{"formula": "InGa2Sn", "sg": "P4/nmm", "xc": "DFT (LDA)", "remark": "doubtful: it includes the strain energy of another functional's geometry", "E_form [eV/atom]": 0.1}